Computed values

1. Sc2Sn3Bi (space group I41/amd), Ge substituting for Sn (next to 2 Bi, 6 Sc and 4 Sn), 1 in 12: DFT-PBEsol (remark: doubtful: it relaxed to a cell whose proportions differ from the given one's by over 8%) density of electronic states g(E) within roughly 0.4 eV on either side of the Fermi level 0.479 states/eV per atom
2. tetragonal Al6IrNiRu4 (space group P4mm), neutral vacancy on the ruthenium sublattice (V_Ru) (site 3 of 4), relative to the pure elements, supercell of 48 atoms: DFT (r2SCAN) (remark: doubtful) defect formation enthalpy ΔHf 1.55 eV
3. D022 tantalum trialuminide, aluminum-site lead (Pb_Al) (site 1 of 2), on 1 of 27 sublattice sites: DFT (r2SCAN) cell parameter a 3.865 angstrom, c 8.545 angstrom, avg. dopant–NN distance (12 neighbors) 2.895 angstrom, relative change in volume per atom 1.988 %
4. Ta5Ru (space group P4/mmm): DFT-PBEsol density of electronic states g(E) within roughly 0.2 eV on either side of the Fermi level 0.711 states/eV per atom
5. Sr2CaP2O8 (space group R-3m): evGW@r2SCAN theoretical band gap 9.20 eV
6. A15 SnTa3: DFT (r2SCAN) density of electronic states g(E) within roughly 0.4 eV on either side of the Fermi level 0.932 states/eV per atom
7. trigonal AlAsSSi (space group P3m1): DFT (LDA) electron effective mass 0.55 m_e
8. Ni3In4 (space group C2/m), (001) surface, 14.7 Å film: MACE-MPA-0 (machine-learned potential) surface formation energy 0.89 J/m²